Calculated properties

formula; space group; system; theory; remark; ballistic conductance (Fermi level shifted by -0.2 eV) [G₀]; ballistic conductance (Fermi level shifted by -0.1 eV) [G₀]; ballistic conductance (Fermi level shifted by +0.1 eV) [G₀]; ballistic conductance (Fermi level shifted by +0.2 eV) [G₀]
ditungsten nitride; I41/amd; freestanding 0.55-nm-diameter nanowire oriented along the [110] direction, 12 atoms/cell, cell formula W8N4, 300 K, I ∥ wire axis; r²SCAN; "not checked against measurements; partly reconstructed from the ideal cut; magnetic here, unlike the bulk, perhaps spuriously; functionals differ widely on its moments; its moments gain little, and may vanish with more k-points"; 1.10; 0.459; 0.824; 0.698
OsAl; Pm-3m; free-standing 1.47 nm diameter [100] nanowire, 38 atoms per repeat, as Al19Os19, 300 K, current along the wire; r²SCAN; "not checked against measurements; magnetic here, unlike the bulk, perhaps spuriously; functionals differ widely on its moments"; 21.6; 18.8; 17.3; 15.6